Calculated properties

According to DD-PBE0 on HSE06 geometries, Cu_Si in Si-I (charge -2, spin 1/2, about Cs symmetry, nucleus: Si with 4 Si at 2.36 to 2.37 Å, 5.72 Å from the atom with the most spin, mean of 2 alike) (remark: the isotropic part lacks core polarization) has an isotropic part of the ²⁹Si hyperfine tensor of -26.8 MHz and an axial spin-dipolar term b of the ²⁹Si A-tensor (A∥ = a_iso + 2b) of -4.14 MHz.